When a C atom (bonded to 2 H, N and C; one of 6 alike) of intact adsorbed Ta(NtBu)(NEt2)3 on bare Si(100) slab with p(2×2) dimer buckling (0.42 nm⁻² coverage) is calculated with HSE06 ΔSCF on r²SCAN+rVV10 geometries (remark: not checked against measurements; at best metastable, as a reacted form is lower), the core-level C 1s binding-energy shift (relative to C bonded to 2 H, N and C in gaseous Ta(NtBu)(NEt2)3, a mean over 6 such atoms) is -0.31 eV.
When a Zn atom (bonded to 3 O; 3.00 Å from the defect) at interstitial H (charge +1; as a hydroxyl; nearest metals Ga at 2.4 Å, Ga at 2.4 Å, Ga at 2.4 Å, Ga at 2.5 Å and Ga at 2.9 Å) in amorphous GaZnO_x (Ga/Zn = 5/1) is calculated with LAK on r²SCAN geometries (remark: such values missed their lab check; a learned potential made the glass), the quadrupole coupling C_Q of ⁶⁷Zn is 45.9 MHz.
When Cr on Sn's site in rutile SnO2 (P42/mnm) (charge +1, spin 1/2, about D2h symmetry, nucleus: Sn with 6 O at 2.06 to 2.09 Å, 5.87 Å from the atom with the most spin, mean of 4 alike) is calculated with HSE06 (remark: the ground state is unsure; the isotropic part lacks core polarization), the principal ¹¹⁹Sn hyperfine value (smallest in size) is -13.3 MHz, the principal ¹¹⁹Sn hyperfine value (middle in size) is -13.4 MHz and the principal ¹¹⁹Sn hyperfine value (largest in size) is -14.3 MHz.
We ran PBEsol at r²SCAN's lattice on a pair made of hydrogen at an interstitial site and an oxygen interstitial (H_i–O_i) in orthorhombic hafnium oxide (HfO2) (Pca2_1) (charge state -1, 3-fold coordinated O site, C1 symmetry) and found that its distance H···O (to the nearest acceptor that the defect's H faces) is 1.538 Å and its bond length O-H (at the defect) is 1.012 Å.
We ran r2SCAN on a pair made of a substitutional boron atom and a substitutional sulfur atom (B_Ge–S_Ge) in alpha-germanium (at the measured lattice, charge +1, C3v symmetry, atom: the defect's S, with 3 Ge as neighbours) and found that its single-atom (Einstein) wavenumber (stiffest axis, with all other atoms held) is 241 cm-1, its single-atom (Einstein) wavenumber (middle axis, with all other atoms held) is 241 cm-1 and its single-atom (Einstein) wavenumber (softest axis, with all other atoms held) is 185 cm-1.
When a pair made of a carbon-on-silicon antisite and a fluorine dopant on a carbon site (C_Si–F_C) in 4H-silicon carbide (hexagonal Si site plus cubic (k) C site, M(q = +2) = 1 μ_B, M(q = +1) = 0 μ_B) is calculated with DD-r²SCAN (remark: may be a broken-symmetry spin state; one vibration describes it poorly; such barriers missed their lab check, and real ones can be far lower), the Marcus capture barrier (hole capture at charge +1) is 0.74 eV.
We ran PBEsol on r²SCAN geometries on germanium diffusion by exchange with a vacancy in tetragonal Ru2Al3 (I4/mmm) (replacing aluminum, with an aluminum-site vacancy as its partner) (remark: not checked against measurements; an upper bound; activation energies built on it missed their lab check) and found that its migration barrier (within the (001) plane) is 0.92 eV, its upper bound on the migration barrier (in all three dimensions) is 3.42 eV and its top of the highest hop in which the guest moves (above the lowest guest-vacancy pair) is 0.92 eV.
We ran RPBE//rev-vdW-DF2 on the elementary step *BOC(CH3)(CHC(CH3)(O)) → *acac + *B over Ir(100) (acac: acetylacetonate) (remark: the barrier may be too low, as DFT didn't follow the whole path) and found that its activation barrier from the adsorbed reactant is 0.98 eV.
When the band of the symmetric Al-O stretch of O bonded to three Al (mixed with the motion of the slab's own bonds; one mode per cell) at the reacting site after the step MoO2Cl2 → MoOCl2* + O* on pristine Al(111) slab (in-plane cell area of 1.1 nm²) is calculated with PBEsol (remark: not checked against measurements; the product may have lower forms), the infrared intensity (per cell, field normal to the surface) is 2.0 km/mol.
We ran TASK on Ca2Pt2Cd (Immm) (remark: not checked against measurements) and found that its product ρλ of resistivity and mean free path (constant mean free path, along a) is 11.3 ×10⁻¹⁶ Ω m², its product ρλ of resistivity and mean free path (constant mean free path, along b) is 13.9 ×10⁻¹⁶ Ω m², its product ρλ of resistivity and mean free path (constant mean free path, along c) is 22.8 ×10⁻¹⁶ Ω m² and its product ρλ of resistivity and mean free path (constant mean free path, averaged over directions) is 14.7 ×10⁻¹⁶ Ω m².
We ran ωB97M-V//ωB97X-D3(BJ) on the gas-phase dissociative ionization e⁻ + NbF5(SMe2) → NbF4(SMe2) + F⁺ + 2 e⁻ (remark: not checked against measurements) and found that its thermochemical threshold energy at 0 K is 22.72 eV.
We ran HSE06 on r²SCAN geometries on an O atom (neighbours Ga at 1.85 Å (which has 4 O), In at 2.19 Å (6 O), In at 2.43 Å (5 O), In at 2.50 Å (6 O); 2.85 Å from the defect) at interstitial H (charge -1; as H on metal; nearest metals In at 1.7 Å, In at 3.0 Å, Ga at 3.1 Å, Ga at 3.3 Å and Ga at 3.6 Å) in a-InGaZnO (In:Ga:Zn = 2:3:1) (remark: such values missed their lab check; a learned potential made the glass; usually not the lowest form at this charge) and found that its quadrupole coupling C_Q of ¹⁷O is 3.55 MHz and its field-gradient asymmetry η is 0.65.